At the DFT-r2SCAN level, Au4 Sc3 Ti1 (P4/mmm) shows a formation enthalpy of -0.75 eV/atom.

At the DFT (LDA) level, β-zirconium monosilicide (-1.2% strain applied along the [010] axis) (remark: doubtful) shows a Fermi velocity averaged over the Fermi surface of 4.519 10⁵ m/s.

At the DFT (LDA) level, N1 Sc1 Sn1 Ti1 (P6̄m2) shows a mean density of states in a window of roughly ±0.2 eV centred on EF of 0.512 states/eV per atom.

At the DFT-PBEsol level, TiHfZr2 (Cmmm) shows a polycrystalline Poisson's ratio ν (Hill average) of 0.340, a longitudinal sound velocity vl (polycrystalline) of 4.299 km s⁻¹, a polycrystalline transverse sound velocity of 2.116 km s⁻¹ and a Debye temperature ΘD from the average sound velocity of 257.4 K.

According to OFR2, Ti2MoAu (P4/mmm) has a calculated band-gap energy of 0.00 eV.

According to DFT-HSE06, N3 Ta2 V1 (P6̄2c) has a calculated band-gap energy of 0.00 eV.

At the PET-MAD-S 1.6 (machine-learned potential) level, Mo1 Sn1 Ti6 (Pm3̄) shows a bulk modulus K of 116 GPa.

At the DFT-PBEsol level, Mo8 W1 (I4/mmm) shows a mean atomic volume of 15.4 A^3/atom.